DFT results

Crystal & Space group & System & Method & Remark & Result \\
\hline
MnNF & Pmn2$_{1}$ & at 8 GPa & HSE06 & - & theoretical bandgap 1.27 eV \\
CdMg3S3Se & Pmm2 & - & HSE06 & doubtful: it includes the strain energy of another functional's geometry & formation energy per atom -1.31 eV/atom \\
Nb5Pb & Cmmm & - & GGA-PBEsol & - & V/N 18.3 Å^3/atom \\
TaS & I4$_{1}$md & - & MACE-MPA-0 (machine-learned potential) & - & V/N 15.2 Å^3/atom \\
NaAgTa$_{2}$N$_{4}$ & C2 & C2 order & optPBE-vdW & doubtful: it includes the strain energy of another functional's geometry & formation energy per atom -0.77 eV/atom \\
AgCuIn$_{2}$Te$_{4}$ & I$\bar{4}$ & - & HSE06 & - & theoretical minimum vertical band gap 0.925 eV \\
LiIn2S3I & Cm & - & GGA-PBEsol & doubtful & harmonic mean of the directional hole effective masses 0.893 m_e \\
CdMoF$_{6}$ & R$\bar{3}$ & -0.8% biaxial strain in the (0001) plane & PBEsol0 & - & net magnetic moment μ 0.25 μB per atom \\
W3MoS7Se & - & sheet & HSE06 & - & theoretical minimum vertical band gap 2.169 eV \\
Pb$_{2}$Hg$_{3}$SeTe$_{4}$ & Immm & - & SevenNet-0 (machine-learned potential) & - & formation energy per atom -0.20 eV/atom \\
Pb$_{6}$S$_{2}$SeTe$_{3}$ & C2/m & - & LAK & doubtful & electron band mass 0.18 m_e \\
Cd$_{3}$Zn$_{3}$Se$_{5}$Te & P3m1 & - & r²SCAN & - & V/N 26.8 Å^3/atom \\
Ag4C4N4Te3S & Pm & - & HSE06 & - & theoretical minimum vertical band gap 2.631 eV; median optical excitation energy 6.367 eV \\
Mn$_{3}$Fe$_{6}$Co$_{2}$Ni$_{4}$ & P$\bar{1}$ & - & GGA-PBEsol & doubtful & DOS within ~0.4 eV of E$_{F}$ 1.304 states/eV per atom; spin polarization near the Fermi level -17.19 %; maximum site-projected spin moment 1.570 Bohr magnetons \\
C$_{9}$H$_{8}$INO$_{2}$S & P$\bar{1}$ & at 1.5 GPa & HSE06+D3(BJ) & - & lowest zone-centre optic mode frequency (negative when imaginary) 44.25 cm-1 \\
SrAu$_{3}$ & R$\bar{3}$m & - & r²SCAN & - & ρ 11.67 g/cm3; nearest-neighbor distance averaged over all atoms 2.887 angstrom; a-axis length 4.693 angstrom; lattice constant c 15.19 angstrom; mean distance between the gold site and the 6 closest atoms 2.861 angstrom \\
Co$_{3}$Ni$_{4}$Pt & P2/m & - & GAM & - & DOS within ~0.2 eV of E$_{F}$ 1.096 states/eV per atom; spin polarization near the Fermi level -75.26 %; maximum site-projected spin moment 1.902 Bohr magnetons \\
Pb2ZnO2Cl2 & C2/m & - & HLE17 & - & electron band mass 0.54 m_e \\
ZnAl$_{2}$O$_{4}$ spinel & Fd$\bar{3}$m & +1.5% shear strain between [001] and [110] & LDA & doubtful & harmonic mean of the directional hole effective masses 0.962 m_e \\
Au7Cu2In2 & Immm & - & GGA-PBEsol & - & V/N 17.4 Å^3/atom \\
ZrMo$_{2}$Se$_{4}$Te$_{2}$ & Cm & +3% biaxial strain in the (010) plane, other dimensions held & r²SCAN & - & theoretical bandgap 0.00 eV \\
rock-salt SnTe & - & -2.4% uniaxial strain along [001], other dimensions held & r²SCAN & - & energy difference ΔE with respect to the unstrained lattice 8.185 meV per atom; σ$_{uniaxial}$ (tensile > 0) -3.421 GPa \\
ReSTe & F$\bar{4}$3m & +3% uniaxial strain along [110], other dimensions held & r²SCAN & - & nearest-neighbor distance averaged over all atoms 2.499 angstrom; minimum distance from Re to its nearest neighbors 2.330 angstrom; maximum first-shell bond length around rhenium 2.334 angstrom \\
CaAuHg$_{3}$ & I4mm & - & PET-OMat-S (machine-learned potential) & - & K$_{0}$ 40 GPa \\